Computed values

PBEsol on rescaled r2SCAN geometries run on copper (space group Fm-3m, cubic), interstitial O paired with W substituting for Cu, 108-site supercell, pair separation 1.90 Å, 4 common host neighbors, O coordinated by 5 Cu (remark: not checked against measurements) finished: binding energy E_b (positive values indicate an attractive interaction) = 0.695 eV